TiCoPd (space group C2/m) | r2SCAN | elastic constant (C46) -11.0 GPa
PbHoCuSe<sub>3</sub> (space group Pnma, no. 62) | r2SCAN | elastic constant (C44) 33.1 GPa | elastic constant (C55) 15.2 GPa | elastic constant (C66) 26.1 GPa
Ag3Zr2F14 (space group P-1) | r2SCAN | elastic constant (C45) 7.6 GPa | elastic constant (C46) 15.4 GPa | elastic constant (C56) 23.0 GPa
C<sub>18</sub>H<sub>20</sub>N<sub>2</sub>NiO<sub>4</sub> (space group P-1, no. 2) | r2SCAN+rVV10 | elastic constant (C45) 0.2 GPa | elastic constant (C46) -1.3 GPa | elastic constant (C56) -0.1 GPa